Calculated properties

* orthorhombic MnCa<sub>2</sub>O<sub>3</sub> [Immm], uniaxial ε_[010] = +3.6%, ε<sub>⊥</sub> = 0: r2SCAN (remark: doubtful) hole eff. mass (directional harmonic avg.) 5.189 mₑ
* orthorhombic GaNaSe<sub>2</sub> [Ibam]: mTASK hole eff. mass (directional harmonic avg.) 0.672 mₑ
* orthorhombic ordered Cs<sub>0.5</sub>K<sub>0.25</sub>Rb<sub>0.25</sub>Mg<sub>0.5</sub>Cd<sub>0.5</sub>Sb [Fmm2]: PBEsol (remark: doubtful: the gap is so narrow that the bands may be inverted) hole eff. mass (directional harmonic avg.) 0.368 mₑ
* CsPbCO3H [P-6m2], at 4.5 GPa: LDA hole eff. mass (directional harmonic avg.) 0.064 mₑ
* monoclinic Pb<sub>3</sub>P<sub>2</sub>O<sub>8</sub> [C2/m]: rev-vdW-DF2 (remark: doubtful: it relaxed to a cell whose proportions differ from the given one's by over 8%) hole eff. mass (directional harmonic avg.) 1.765 mₑ
* tetragonal CuRb<sub>2</sub>Br<sub>7</sub> [I4/mmm]: M06-SX (remark: doubtful) hole eff. mass (directional harmonic avg.) 0.675 mₑ
* Cu2ZnSiSSe3 [Cc]: r2SCAN hole eff. mass (directional harmonic avg.) 0.427 mₑ, relative energy vs. the Cm ordering with 67% heteroatomic pairs 3.057 meV atom⁻¹
* trigonal ZrHfGeO<sub>6</sub> [P3m1]: r2SCAN hole eff. mass (directional harmonic avg.) 1.040 mₑ
* monoclinic PtSi<sub>2</sub>O<sub>4</sub> [P2<sub>1</sub>/c]: r2SCAN+rVV10 hole eff. mass (directional harmonic avg.) 0.657 mₑ
* trigonal La<sub>2</sub>LuYO<sub>6</sub> [P-3m1]: SCAN (remark: doubtful) hole eff. mass (directional harmonic avg.) 5.349 mₑ
* Ba2ScBiO6 [Fm-3m]: HSE06 (remark: doubtful) hole eff. mass (directional harmonic avg.) 1.152 mₑ
* monoclinic TaMg<sub>2</sub>N<sub>3</sub> [C2/c], uniaxial strain ε = +1.5% along [010]: r2SCAN hole eff. mass (directional harmonic avg.) 0.608 mₑ, E<sub>strained</sub> − E<sub>unstrained</sub> 0.975 meV atom⁻¹, uniaxial stress (tension positive) 1.838 GPa
* trigonal Bi<sub>4</sub>SnS<sub>7</sub> [P-3m1]: r2SCAN+rVV10 (remark: doubtful) hole eff. mass (directional harmonic avg.) 0.675 mₑ
* ilmenite CdSnO3 [R-3]: r2SCAN (remark: doubtful) hole eff. mass (directional harmonic avg.) 2.669 mₑ
* Pb2Hf2ZrO8 [C2/m]: rSCAN hole eff. mass (directional harmonic avg.) 0.772 mₑ, median photon energy of the optical transitions 7.478 eV
* triclinic C<sub>17</sub>H<sub>10</sub>N<sub>5</sub>O<sub>8</sub>Se<sub>4</sub> [P-1]: mTASK hole eff. mass (directional harmonic avg.) 2.365 mₑ
* tetragonal Ca<sub>2</sub>Ba<sub>2</sub>As<sub>2</sub>O [I4/mmm]: LDA hole eff. mass (directional harmonic avg.) 0.213 mₑ
* monoclinic Zn<sub>2</sub>RbBr<sub>5</sub> [C2], lattice parameters set to RbZn<sub>2</sub>I<sub>5</sub> values: PBEsol (remark: doubtful) hole eff. mass (directional harmonic avg.) 3.089 mₑ
* tetragonal Li<sub>2</sub>SrS<sub>2</sub> [I4<sub>1</sub>/amd]: r2SCAN hole eff. mass (directional harmonic avg.) 0.744 mₑ
* γ-N: MVS (remark: doubtful) hole eff. mass (directional harmonic avg.) 5.696 mₑ
* anticotunnite Li<sub>2</sub>O, uniaxial strain ε = -1.5% along [001]: mBJ hole eff. mass (directional harmonic avg.) 1.905 mₑ
* Li10SnP2S12 [P42mc]: r2SCAN hole eff. mass (directional harmonic avg.) 2.828 mₑ
* tetragonal MnAg<sub>2</sub>SiSe<sub>4</sub> [I-4], lattice parameters set to Na<sub>2</sub>MnSiSe<sub>4</sub> values: r2SCAN hole eff. mass (directional harmonic avg.) 0.653 mₑ, largest local spin magnetic moment μ<sub>spin</sub> 4.419 Bohr magnetons
* monoclinic AgYSSe [P2<sub>1</sub>], under 8 GPa pressure: mTASK hole eff. mass (directional harmonic avg.) 0.494 mₑ